Computed values

With r2SCAN+D3(BJ), we obtain for SbAsS2I2 (Pmc21) (2 + 2 superlattice) a volumetric mass density of 4.926 g/cm^3, a mean nearest-neighbour distance of 2.585 Å, a length of lattice vector a of 3.970 Å, a lattice parameter b of 10.14 Å, a unit cell dimension c of 8.620 Å and an average distance d_avg from Sb to the 3 nearest atoms of 2.611 Å. Calculations on GeSe2 (P-3m1) with PBE+D3(BJ) yield a volumetric mass density of 5.735 g/cm^3, a mean nearest-neighbour distance of 2.572 Å, a length of lattice vector a of 3.600 Å, a unit cell dimension c of 5.947 Å and an average distance d_avg from Ge to the 6 nearest atoms of 2.572 Å. In experiments on GeSe2 (orthorhombic), the density is 4.345 g/cm³.